[DFT-HSE06] Hg2Mg2Se3Te in P-4m2, #115: formation energy = -0.84 eV/atom
[r²SCAN+D3(BJ)] Mg4HgSeTe4 in Imm2, #44 (remark: doubtful: it includes the strain energy of another functional's geometry): formation energy = -0.90 eV/atom
[DFT-r2SCAN] MgCdSi2SbP3 in P1: formation energy = -0.29 eV/atom
[DFT-PBEsol] In2STe2 in I41md: formation energy = -0.29 eV/atom